First-principles data

Task: estimate the r2SCAN on HSE06 geometries result for a complex of an O self-interstitial and a Si substitutional on In in bixbyite indium(III) oxide in Ia-3 (charge 0, spin 1/2, on the In site with 6 O at a mean 2.19 Å, about C1 symmetry, nucleus: In with 7 O at 2.09 to 2.47 Å, 2.09 Å from the atom with the most spin) (remark: this charge is never the stable one).
Answer: ¹¹⁵In nuclear quadrupole coupling constant 206 MHz and local spin population from Voronoi analysis -0.005 electrons